Computed values

Calculations on a rhombohedral SrCu4As2(10-17) slab (#166) with GGA-PBE yield a vacuum work function of 4.06 eV. With HSE (33% exact exchange) defect energies in mass action, we obtain for SnO with Na impurities at 10^19.7 cm⁻³, grown at 700 °C under conditions corresponding to 1 on a scale from anion-poor (0) to anion-rich (1) a base-10 logarithm of the hole concentration per cm³ of 19.61, a log₁₀(solubility/cm⁻³) of 19.69 and a supersaturation of the dopant of 0.00368 eV. Calculations on monoclinic ordered PdIn0.25Al0.75 (#4) with r²SCAN yield a mass per unit volume of 8.44 g/cm3, a decomposition energy ΔEd (compound minus competing phases) of 25 meV per atom, an atomization energy per atom of 4.51 eV atom⁻¹ and a Fermi-level density of states of 0.24 per eV per atom. Calculations on orthorhombic Sc2Pt2Hg (#51) (no spin) with r2SCAN+rVV10 yield an atomic volume of 18.6 Å3/atom. With GGA-PBE, we obtain for monoclinic MgPt8Ag (#6) an atomic volume of 15.8 Å3/atom. With r²SCAN, we obtain for monoclinic Rh2SnSbP2 (#4) an atomic volume of 18.6 Å3/atom. With GGA-PBE, we obtain for BaLa2Au3Ge3 (P3m1) a magnetic moment per atom of 0.00 μB/atom. With the learned potential PET-MAD, at its own relaxed structure and not DFT's, we obtain for Y4Ti3WSi4 (P-42m) an equilibrium volume predicted by a machine-learned interatomic potential of 20.24 Å3/atom, a MLIP formation energy (MLIP-relaxed structures) of -0.684 eV atom⁻¹ and a machine-learned force field energy above the hull of competing phases at MLFF-optimised geometries of 46 meV per atom. Calculations on Si_(1−x)Ge_x (x = 8%) doped with 10^20.11 cm⁻³ Ga and grown at 900 °C with our DFT code (r2SCAN) (remark: in holes, at the solubility limit) yield a common logarithm of the doping limit per cubic centimetre of 20.21. With VASP (PBE), we obtain for a 0.95 µm Ga2AsP film with a doping density of 1 × 10^15 cm^-3 a reverse breakdown voltage VBR of 34.1 V, a tunneling current density at breakdown (log10) of -8.88 A/cm², a v_drift of electrons at breakdown of 0.625 10⁷ cm/s and a field for a hole ionization rate of 10⁴ cm⁻¹ of 0.343 MV/cm. Calculations on orthorhombic Mo2SeCl2 (#63) with r2SCAN+rVV10 yield an atomic volume of 22.7 Å3/atom. With VASP (RPBE), we obtain for Cu/Ni(111), 250 °C, 200 Pa (remark: counted from water less hydrogen) a ΔE(O*) of 1.12 eV.